First-principles data

Cu2TlS2 (No. 139) / SevenNet-0 (machine-learned potential) / formation energy -0.26 eV/atom
Na2O6IBr (Cm) / LAK (remark: doubtful: it includes the strain energy of another functional's geometry) / formation energy -0.86 eV/atom
B4NP2As (Amm2) / DFT (PBEsol) / formation energy -0.16 eV/atom
BaNiBi (Pnma) / DFT (PBE) / formation energy -0.37 eV/atom
α-SnS (Pnma) / r2SCAN+rVV10 / formation energy -0.56 eV/atom [experiment: formation enthalpy -0.52039 eV/atom (298 K)]
Pb4STe3 (No. 6) / DFT (PBE) / formation energy -0.49 eV/atom
PdAuSn8 (No. 21) / PET-OMAD-S (machine-learned potential) / formation energy -0.21 eV/atom
Ge3SSeTe (P3m1) / r2SCAN meta-GGA / formation energy -0.10 eV/atom
sphalerite-type CuF / SevenNet-l3i5 (machine-learned potential) / formation energy -0.82 eV/atom
YNbO4 (No. 14) / DFT (PBE) / formation energy -3.11 eV/atom
WS3 (No. 221) / DFT (PBEsol) / formation energy -0.04 eV/atom
Cs3NbO8 (No. 121) / WC (remark: doubtful: it includes the strain energy of another functional's geometry) / formation energy -1.47 eV/atom
V4GaO8 (F-43m) / r2SCAN meta-GGA / formation energy -2.41 eV/atom
Sc2CS (P3m1) / PET-OMAD-S (machine-learned potential) / formation energy -0.86 eV/atom
BaPbSn2O6 (No. 123) / MACE-MPA-0 (machine-learned potential) / formation energy -1.91 eV/atom
SnZnO2 (No. 166) / rev-vdW-DF2 / formation energy -1.28 eV/atom
LiCoGe2O6 (No. 15) / PBE+U / formation energy -1.92 eV/atom
AgCuSnBi (No. 156) / PET-OMat-S (machine-learned potential) / formation energy 0.06 eV/atom
Nb2SSe3 (No. 156) / DFT (PBEsol) (remark: doubtful: it includes the strain energy of another functional's geometry) / formation energy -0.95 eV/atom
AlNb4VN6 (No. 156) / DFT (PBE) (remark: doubtful: it includes the strain energy of another functional's geometry) / formation energy -1.02 eV/atom
Sc2Se3 (No. 166) / vdW-DF-C09 / formation energy -1.79 eV/atom
Sn2SSe3 (P3m1) / TPSS (remark: doubtful: it includes the strain energy of another functional's geometry) / formation energy -0.38 eV/atom
LiLaPCl (No. 160) / MACE-MPA-0 (machine-learned potential) (remark: doubtful: it includes the strain energy of another functional's geometry) / formation energy -1.49 eV/atom
BaFe2S3 (No. 63) / DFT (PBEsol) / formation energy -1.08 eV/atom